Calculated properties

Formula  Symmetry  Functional  Minimum splitting between the top two valence bands near the VBM [eV]  mh* along the lightest direction [m0]  Effective hole mass mh* along the direction of largest mass [m0]  Magnitude of the exchange splitting of the valence band edge [eV]  Separation ΔE between the top valence band and the next lower band at the hole band edge [eV]
Bi3B5O12  Pnma  r2SCAN meta-GGA  0.00  2.25  5.14  0.00  0.12